First-principles data

uncovered W(110) vs. NH2/NH-terminated amorphous Si3N4 (4.3 and 4.3 per nm² respectively), initial uptake of bis(tert-butylimido)bis(dimethylamido)molybdenum with no inhibitor, p_precursor = 10 Pa by transition-state theory on r2SCAN+rVV10 (no better than guessing on published processes) (remark: this method missed its lab check on sticking probabilities; first steps on ideal surfaces, not a film's selectivity; one patch of a glass that a learned potential made; the slab has a lower form; this approach missed its lab check on selectivity; uptake on W(110) may be too high) → log10[uptake rate on W(110) / uptake rate on Si3N4] at 150 °C 4.6, log10[uptake rate on W(110) / uptake rate on Si3N4] at 250 °C 5.5, log10[uptake rate on W(110) / uptake rate on Si3N4] at 350 °C 6.0